First-principles data

Within PBEsol, Ti6NbGa [#38] is found to have a magnetic moment per atom of 0.00 Bohr magnetons per atom.

Sc4PdPt [#26] was studied in r2SCAN, where its calculated VBM–CBM gap equals 0.00 eV.

LaNi2Au3Sb4 [#6] was studied in r2SCAN+rVV10, where its crystal density equals 10.14 g/cm^3, its energy relative to competing phases equals 153 meV/atom, its atomization energy per atom equals 3.99 eV/atom and its density of states at the Fermi energy equals 0.36 per eV per atom.

HfRu5Cu2 [P1] was studied in r2SCAN (remark: the magnetic order is undecided), where its magnetic moment per atom equals 0.01 Bohr magnetons per atom.

Zn2SbN3 [#44] was studied in r2SCAN, where its bulk modulus B_0 equals 149 GPa.

MgBeSe2 [Pmn21] was studied in r2SCAN+rVV10, where its V/N equals 18.8 Å^3/atom.

LaMnSbTe [#129] was studied in r2SCAN+rVV10, where its crystal density equals 5.51 g/cm^3, its energy relative to competing phases equals 171 meV/atom, its atomization energy per atom equals 4.21 eV/atom and its density of states at the Fermi energy equals 0.31 per eV per atom.

Within r2SCAN, YMg3N3 [P63/mmc] is found to have an E_f of -0.92 eV/atom.

SnIr2O7 [#14] was studied in r2SCAN+rVV10, where its maximum atomic magnetic moment μ_max equals 0.79 μ_B and its magnetic energy difference ΔE = E_other − E_FM (lowest-energy other order) equals -53 meV per magnetic atom.

Hf2SiN4 [#74] was studied in r2SCAN, where its E_f equals -1.54 eV/atom.

Within r2SCAN, 3R-AgNiO2 [R-3m] is found to have a crystal density of 7.29 g/cm^3, an energy relative to competing phases of -43 meV/atom, an atomization energy per atom of 4.11 eV/atom and a density of states at the Fermi energy of 0.41 per eV per atom.

Within r2SCAN, Ag4CdFe2HfO8 [C2/m] is found to have a maximum atomic magnetic moment μ_max of 3.92 μ_B, a magnetization of 0.00 T and a magnetic energy difference ΔE = E_other − E_FM (lowest-energy other order) of -47 meV per magnetic atom.

Within r2SCAN+rVV10, Al2Sn3N4 [#156] (remark: the magnetic order is undecided) is found to have a maximum atomic magnetic moment μ_max of 0.06 μ_B, a magnetization of 0.00 T and an abs(P(E_F)) of 7 %.

A (110) slab of LaCo2 [#141] was studied in r2SCAN, where its E_surf equals 1.24 J m-2.

Lu4Cu4Mn3FeSc4O20 [#8] was studied in r2SCAN+U, where its E_f equals -2.83 eV/atom.

Within r2SCAN, Ba2CuO2(BO3) [P21/m] (no spin) is found to have an E_f of -2.38 eV/atom.

Within r2SCAN+U+rVV10, CoHfSnO6 [#18] is found to have a V/N of 11.0 Å^3/atom.

CaMnN2 [Fdd2] (double counting: following, bands: pbesol, kelvin: 600) was studied in PBEsol+DMFT at 600 K, where its percentage of magnetic-ion-derived states at the poorer edge of the DMFT gap E_g, reported as 0 if E_g is zero or set by a wide band equals 0.00 %.

Sr2NdOsO6 [#12] was studied in r2SCAN (remark: 4f moments left out), where its magnetic moment per atom equals 0.00 Bohr magnetons per atom.

Within r2SCAN+rVV10, vaterite-type YBO3 [C2/c] is found to have a magnetic moment per atom of 0.00 Bohr magnetons per atom.

TaPt2B [P-3m1] was studied in r2SCAN, where its magnetic moment per atom equals 0.00 Bohr magnetons per atom.

Within HSE06, RbCaSb [#129] is found to have a calculated smallest direct band-gap energy E_g,dir of 2.39 eV.

ErVGe [#129] (double counting: fixed, bands: pbesol, kelvin: 600) was studied in PBEsol+DMFT at 600 K with a fixed double counting, paramagnetic (remark: 4f levels left out; 4f moments left out), where its gap in the paramagnetic DMFT spectral function equals 0.0 eV, its m*/m_band (DMFT) equals 1.15, its DMFT Sommerfeld coefficient per mole of formula units equals 15.3 mJ/(mol K²), its largest persistent on-site moment along one axis in the paramagnetic DMFT solution equals 0.35 μ_B and its maximum DMFT instantaneous local moment √⟨m_z²⟩ equals 1.93 μ_B.

LiGaGeSiN4 [I-4] was studied in r2SCANh, where its calculated VBM–CBM gap equals 4.42 eV.